{"compound": "VCd7Si8As4P12", "space_group": "P1, no. 1", "method": "DFT-HSE06", "largest atomic moment [μB]": 2.32, "magnetisation [T]": 0.00, "lead of parallel spins over the best other order [meV per magnetic atom]": -8}
{"compound": "Mn2Co3Al", "space_group": "P-3m1, no. 164", "method": "DFT-r2SCAN", "remark": "the magnetic order is undecided", "largest atomic moment [μB]": 2.91, "magnetisation [T]": 1.37, "size of the spin polarisation at Fermi level [%]": 88, "lead of parallel spins over the best other order [meV per magnetic atom]": 2}
{"compound": "Ti3BiTe", "space_group": "P4/nmm, no. 129", "method": "DFT-r2SCAN", "largest atomic moment [μB]": 1.33, "magnetisation [T]": 0.04, "size of the spin polarisation at Fermi level [%]": 8, "lead of parallel spins over the best other order [meV per magnetic atom]": -61}
{"compound": "SnVO2", "space_group": "R-3m, no. 166", "method": "DFT-r2SCAN", "remark": "the magnetic order is undecided", "largest atomic moment [μB]": 1.50, "magnetisation [T]": 0.00, "size of the spin polarisation at Fermi level [%]": 0.00, "lead of parallel spins over the best other order [meV per magnetic atom]": -2}
{"compound": "Ba2MnO3", "space_group": "C2/c", "method": "r²SCAN+U", "largest atomic moment [μB]": 3.85, "magnetisation [T]": 0.00, "lead of parallel spins over the best other order [meV per magnetic atom]": -91}
{"compound": "Ti4In2CO", "space_group": "P-3m1, no. 164", "method": "r²SCAN+rVV10", "remark": "the magnetic order is undecided", "largest atomic moment [μB]": 0.27, "magnetisation [T]": 0.00, "size of the spin polarisation at Fermi level [%]": 0.00, "lead of parallel spins over the best other order [meV per magnetic atom]": -2}
{"compound": "USbSe4", "space_group": "C2/m", "method": "r²SCAN+rVV10", "largest atomic moment [μB]": 1.38, "magnetisation [T]": 0.00, "lead of parallel spins over the best other order [meV per magnetic atom]": -12}
{"compound": "SmTiO3", "space_group": "Pnma", "method": "DFT-HSE06", "remark": "4f moments left out", "largest atomic moment [μB]": 0.67, "magnetisation [T]": 0.20, "lead of parallel spins over the best other order [meV per magnetic atom]": 3}
{"compound": "UPtSn", "space_group": "P-62m, no. 189", "method": "DFT-r2SCAN", "largest atomic moment [μB]": 2.52, "magnetisation [T]": 0.00, "size of the spin polarisation at Fermi level [%]": 0.00, "lead of parallel spins over the best other order [meV per magnetic atom]": -8}
{"compound": "VO2(M1)", "method": "DFT-r2SCAN", "largest atomic moment [μB]": 0.86, "magnetisation [T]": 0.40, "size of the spin polarisation at Fermi level [%]": 100, "lead of parallel spins over the best other order [meV per magnetic atom]": 54.9}
{"compound": "Y15CrAu16", "space_group": "Fm-3m", "method": "DFT-PBEsol", "largest atomic moment [μB]": 3.89, "magnetisation [T]": 0.00, "size of the spin polarisation at Fermi level [%]": 0.00, "lead of parallel spins over the best other order [meV per magnetic atom]": -7}
{"compound": "BiNiO4", "space_group": "I41md", "method": "DFT-HSE06", "largest atomic moment [μB]": 1.00, "magnetisation [T]": 0.17, "lead of parallel spins over the best other order [meV per magnetic atom]": 12}
{"compound": "TaFe2B2", "space_group": "I4/mmm, no. 139", "method": "DFT-r2SCAN", "remark": "the magnetic order is undecided", "largest atomic moment [μB]": 2.16, "magnetisation [T]": 1.00, "size of the spin polarisation at Fermi level [%]": 13, "lead of parallel spins over the best other order [meV per magnetic atom]": 1}
{"compound": "MnV2O5", "space_group": "Cmcm, no. 63", "method": "r²SCAN+U+rVV10", "largest atomic moment [μB]": 3.92, "magnetisation [T]": 0.00, "lead of parallel spins over the best other order [meV per magnetic atom]": -13}
{"compound": "Fe8Ga", "space_group": "I4/mmm, no. 139", "method": "r²SCAN+rVV10", "largest atomic moment [μB]": 2.76, "magnetisation [T]": 2.27, "size of the spin polarisation at Fermi level [%]": 39, "lead of parallel spins over the best other order [meV per magnetic atom]": 219}
{"compound": "spinel Co2GeO4", "measured": "ordered moment 3.2 μB (spinel, for Co, neutron diffraction)", "method": "r²SCAN+U", "largest atomic moment [μB]": 2.61, "magnetisation [T]": 0.00, "lead of parallel spins over the best other order [meV per magnetic atom]": -1}
{"compound": "Sr7W16SbO48", "space_group": "P1", "method": "DFT-HSE06", "remark": "the magnetic order is undecided", "largest atomic moment [μB]": 0.39, "magnetisation [T]": 0.01}
{"compound": "Ti6SnBi", "space_group": "Amm2, no. 38", "method": "DFT-r2SCAN", "remark": "the magnetic order is undecided", "largest atomic moment [μB]": 1.14, "magnetisation [T]": 0.00, "size of the spin polarisation at Fermi level [%]": 0.00, "lead of parallel spins over the best other order [meV per magnetic atom]": -1}
{"compound": "CaMn4O8", "space_group": "P-1, no. 2", "method": "DFT-r2SCAN", "largest atomic moment [μB]": 3.18, "magnetisation [T]": 0.00, "lead of parallel spins over the best other order [meV per magnetic atom]": -57}
{"compound": "Ni2Ge3O8", "space_group": "C2/m, no. 12", "method": "DFT-HSE06", "largest atomic moment [μB]": 1.70, "magnetisation [T]": 0.00, "lead of parallel spins over the best other order [meV per magnetic atom]": -2}
{"compound": "TiNb2O6", "space_group": "P321, no. 150", "method": "DFT-r2SCAN", "largest atomic moment [μB]": 0.57, "magnetisation [T]": 0.23, "size of the spin polarisation at Fermi level [%]": 98}
{"compound": "CrAs", "space_group": "P63/mmc, no. 194", "measured": "CrAs (MnP type, Pnma): ordered moment 1.67 μB (for Cr, double-helix order)", "method": "DFT-r2SCAN", "largest atomic moment [μB]": 2.83, "lead of parallel spins over the best other order [meV per magnetic atom]": -25}
{"compound": "Co3Ge2", "space_group": "R-3m, no. 166", "method": "DFT-r2SCAN", "largest atomic moment [μB]": 1.14, "magnetisation [T]": 0.00, "size of the spin polarisation at Fermi level [%]": 0.00, "lead of parallel spins over the best other order [meV per magnetic atom]": -28}
{"compound": "GdTl3", "space_group": "Pm-3m, no. 221", "method": "DFT-r2SCAN", "largest atomic moment [μB]": 7.23, "magnetisation [T]": 0.00, "size of the spin polarisation at Fermi level [%]": 0.00, "lead of parallel spins over the best other order [meV per magnetic atom]": -9}
{"compound": "Ba7PbW16O48", "space_group": "C2/m, no. 12", "method": "r²SCAN+U", "remark": "the magnetic order is undecided", "largest atomic moment [μB]": 0.46, "magnetisation [T]": 0.17, "lead of parallel spins over the best other order [meV per magnetic atom]": 0.0}
{"compound": "FeCoAl2", "space_group": "P4/mmm, no. 123", "method": "DFT-r2SCAN", "largest atomic moment [μB]": 1.74, "magnetisation [T]": 0.21, "size of the spin polarisation at Fermi level [%]": 56}
{"compound": "Zr2Fe3Ir", "space_group": "R-3m, no. 166", "method": "DFT-r2SCAN", "largest atomic moment [μB]": 2.73, "magnetisation [T]": 0.83, "size of the spin polarisation at Fermi level [%]": 16, "lead of parallel spins over the best other order [meV per magnetic atom]": 33}
{"compound": "ZnMnIn4S8", "space_group": "Cm", "method": "r²SCAN+rVV10", "largest atomic moment [μB]": 4.05, "magnetisation [T]": 0.00, "lead of parallel spins over the best other order [meV per magnetic atom]": -73}
{"compound": "MgPa3O8", "space_group": "Pm-3m", "method": "DFT-HSE06", "remark": "the magnetic order is undecided", "largest atomic moment [μB]": 0.35, "magnetisation [T]": 0.00}
{"compound": "Li4Ni3Sn(PO4)4", "space_group": "Pm, no. 6", "method": "r²SCAN+U+rVV10", "remark": "the magnetic order is undecided", "largest atomic moment [μB]": 1.72, "magnetisation [T]": 0.08, "lead of parallel spins over the best other order [meV per magnetic atom]": -7}
{"compound": "CrTi2O6", "space_group": "C2/m, no. 12", "method": "r²SCAN+U", "largest atomic moment [μB]": 1.85, "magnetisation [T]": 0.28, "lead of parallel spins over the best other order [meV per magnetic atom]": 2}
{"compound": "W3Fe3C", "space_group": "Fd-3m, no. 227", "method": "DFT-r2SCAN", "largest atomic moment [μB]": 2.71, "magnetisation [T]": 1.02, "size of the spin polarisation at Fermi level [%]": 6, "lead of parallel spins over the best other order [meV per magnetic atom]": 84}